Co solute in VN (P-6m2, #187) (chemical-potential range limited by precipitation of the pure elements or by vacancies forming spontaneously, without other compounds as competing phases) was studied in RPBE on r2SCAN geometries (remark: the same calculation in r2SCAN missed its lab check; this route is in doubt), where its equilibrium activation energy for diffusion by the N vacancy mechanism, relative to its most stable site (V-rich limit) equals 4.65 eV and its N-rich equilibrium activation enthalpy of diffusion via V_N, with its most stable site as the zero of energy equals 10.48 eV.

Co solute in NbN (P-6m2, #187) (chemical-potential range limited by precipitation of the pure elements or by vacancies forming spontaneously, without other compounds as competing phases) was studied in RPBE on r2SCAN geometries (remark: the same calculation in r2SCAN missed its lab check; this route is in doubt), where its equilibrium activation energy Q for diffusion via N vacancies in the Nb-rich limit, measured from its lowest-energy site equals 5.08 eV and its N-rich equilibrium activation enthalpy of diffusion via V_N, with its most stable site as the zero of energy equals 10.81 eV.

Dissolved Ru in TaN (P-6m2) (rich limits set by the pure elements or spontaneous vacancies, ignoring other compounds) was studied in RPBE on r2SCAN geometries (remark: the same calculation in r2SCAN missed its lab check; may not be converged with the cell's size; this route is in doubt), where its equilibrium activation energy Q for diffusion via N vacancies in the Ta-rich limit, measured from its lowest-energy site equals 8.11 eV and its N-rich equilibrium activation enthalpy of diffusion via V_N, with its most stable site as the zero of energy equals 13.78 eV.

Pt solute in ZrN (Fm-3m, #225) (chemical-potential range limited by precipitation of the pure elements or by vacancies forming spontaneously, without other compounds as competing phases) was studied in RPBE on r2SCAN geometries (remark: the same calculation in r2SCAN missed its lab check), where its equilibrium activation energy Q for diffusion via N vacancies in the Zr-rich limit, measured from its lowest-energy site equals 3.12 eV and its N-rich equilibrium activation enthalpy of diffusion via V_N, with its most stable site as the zero of energy equals 6.75 eV.

Within RPBE on r2SCAN geometries, Pt solute in TiN (Fm-3m, #225) (chemical-potential range limited by precipitation of the pure elements or by vacancies forming spontaneously, without other compounds as competing phases) (remark: the same calculation in r2SCAN missed its lab check) is found to have an equilibrium activation energy Q for diffusion via N vacancies in the Ti-rich limit, measured from its lowest-energy site of 3.03 eV and a N-rich equilibrium activation enthalpy of diffusion via V_N, with its most stable site as the zero of energy of 6.33 eV.